DFT results

Compound	Symmetry	Method	Result
CoH2O6Pu	P-1, No. 2	r2SCAN+U	first-neighbor distance r(O–H) 0.97 Å; first-neighbor distance r(Pu–O) 1.87 Å; first-neighbor distance r(Co–O) 1.89 Å
BaGa4Se7	Pmn21, No. 31	r2SCAN+rVV10	first-neighbor distance r(Ga–Se) 2.36 Å; first-neighbor distance r(Ba–Se) 3.50 Å
B2Rh3Tb	P6/mmm, No. 191	r2SCAN meta-GGA	first-neighbor distance r(Rh–B) 2.20 Å; first-neighbor distance r(Tb–B) 3.11 Å
GeP3	Pmm2, No. 25	r2SCAN meta-GGA	P–P nearest-neighbor distance 2.29 Å; first-neighbor distance r(Ge–P) 2.39 Å
Cr2FeAl	F-43m	r2SCAN meta-GGA	first-neighbor distance r(Cr–Al) 2.54 Å; Cr–Cr nearest-neighbor distance 2.54 Å; first-neighbor distance r(Cr–Fe) 2.54 Å
FrAuSiS3	C2/m	r2SCAN+rVV10	first-neighbor distance r(Si–S) 2.10 Å; first-neighbor distance r(Au–S) 2.30 Å; first-neighbor distance r(Fr–S) 3.68 Å
Cs2NpO5Rb	Immm, No. 71	r2SCAN meta-GGA	first-neighbor distance r(Np–O) 1.95 Å; first-neighbor distance r(Cs–O) 3.02 Å; first-neighbor distance r(Rb–O) 3.19 Å
Ba2MgS5Th	Cmc21, No. 36	r2SCAN+rVV10	first-neighbor distance r(Mg–S) 2.40 Å; first-neighbor distance r(Th–S) 2.78 Å; first-neighbor distance r(Ba–S) 3.06 Å